First-principles data

When V_{Al} in cubic gallium aluminum antimonide Ga3AlSb4 [P-43m] is calculated with r2SCAN+rVV10 with HSE06 band edges (remark: further charges may be stable), the (−/2−) thermodynamic transition level above the valence band edge is 0.30 eV, the (−/2−) thermodynamic transition level below the conduction band edge is 0.76 eV, the (2−/3−) thermodynamic transition level above the valence band edge is 0.49 eV and the (2−/3−) thermodynamic transition level below the conduction band edge is 0.57 eV.
When V_{Ta}⁰ in rhombohedral tantalum carbide Ta3C2 [R-3m] (3a position, fractional coordinates 0, 0, 0, tantalum-rich environment) is calculated with r²SCAN, the defect formation energy (no ionic relaxation) is 4.70 eV and the change in net magnetisation is 0.0 μ_B.
When Bi vacancy in BiTeO4 [C2] (site 4c at 0.23 0.51 0.1) is calculated with r2SCAN with HSE06 band edges (remark: further charges may be stable), the ZPL position for electron capture by a center of charge 0 is 2.19 eV, the Franck–Condon shift for electron capture at charge 0 is 2.04 eV, the average phonon energy for electron capture in charge state 0 is 27 meV, the HR factor S, lower limit (e⁻ capture, charge state 0) is 75.3 and the classical CC-diagram barrier to nonradiative electron trapping by a defect of charge 0 is 0.00 eV.
When the (211) surface of triclinic copper scandium oxide Cu5Sc5O13 [P1] (top layer O, then O and 2 O, from the bulk band edges) is calculated with r²SCAN, the electron affinity (EA) is 5.38 eV.
When the (100) surface of orthorhombic vanadium tungsten oxide VWO4 [Cmmm] (top layer O, then VWO2) is calculated with r²SCAN, the outward displacement of the outermost O atoms relative to the slab centre is -0.02 Å.
We ran r²SCAN on the (011) surface of orthorhombic Sr-Au compound SrAu2 [Imma] (top layer Au, then SrAu) and found that its surface energy γ is 0.64 J/m^2.
We ran PBE0 on the Al_{Si}-Hf_{Si} complex in β-Si3N4 [P6_3/m] (remark: some electrons of Al_Si–Hf_Si(-2) may be the host's own) and found that its complex binding energy for (Al_{Si}-Hf_{Si})²⁻ from Al_{Si}⁻ + Hf_{Si}⁻ (> 0 is attractive) is -0.53 eV.
We ran r²SCAN on the (111) surface of C15 ZrZn2 (top layer 3 Zn, then Zr) and found that its work function φ is 4.65 eV.